DFT results

DFT (r2SCAN) gives Ta on Mo's site next to interstitial H in 2H-MoS2 in P63/mmc (2H polytype, at the measured lattice, charge 0, C2v symmetry) an average H–Mo bond length over 2 bonds to the defect H of 1.828 angstrom and a total spin moment m_spin of 0 μB.